DFT results

trigonal TaRuN₂ [P3m1] (constrained to the TaNbN₂ lattice) was studied in DFT-PBE, where its density of states within about 0.2 eV of the Fermi level equals 0.636 states/eV per atom and its mean Fermi velocity equals 3.106 10⁵ m/s.
tetragonal CaIr₂As₂ [I4/mmm] (constrained to the CaCo₂As₂ lattice) was studied in DFT (LDA), where its density of states within about 0.2 eV of the Fermi level equals 0.486 states/eV per atom.